First-principles data

Formula & Space group & Functional & States at the Fermi level per eV per atom of its element (Ba 5d) & States at the Fermi level per eV per atom of its element (La 5d) & States at the Fermi level per eV per atom of its element (La 4f) & States at the Fermi level per eV per atom of its element (Se 4p) \\
\hline
Ba3La3MgSe8 & R-3m & r2SCAN+rVV10 & 0.49 & 0.65 & 0.049 & 0.020 \\